| compound | system | functional | remark | result |
|---|---|---|---|---|
| N-for-O substitution with extra H near the interface of a-SiO2 capping a-InGaZnO4 (model 2) | 3.5 Å from interface 2 on the amorphous InGaZnO4 side | r²SCAN | one site in one model; a metastable level in HSE06; the glass itself may hold the carrier; the passivant doesn't stay bonded at the defect; the same calculation in HSE06 missed its lab check | (+1/0) charge transition level above the VBM of amorphous InGaZnO4 0.13 eV |
| O vacancy with added N near the amorphous Al2O3/amorphous InGaZnO4 interface | 0.7 Å from interface 2 on the amorphous InGaZnO4 side | r²SCAN | one site in one model; one charge is only metastable; the glass itself may hold the carrier; the passivant doesn't stay bonded at the defect; includes a wider rearrangement of the stack; an unsure charge correction; the same calculation in HSE06 missed its lab check | (+4/+3) charge transition level above the VBM of amorphous InGaZnO4 1.67 eV |
| Sn_Ga near the a-HfO2/a-InGaZnO4 interface | 1.2 Å from interface 1 on the amorphous InGaZnO4 side | TASK | one site in one model; one charge is only metastable; the glass itself may hold the carrier; includes a wider rearrangement of the stack; an unsure charge correction; the same calculation in HSE06 missed its lab check | (+1/-1) charge transition level above the VBM of amorphous InGaZnO4 3.00 eV |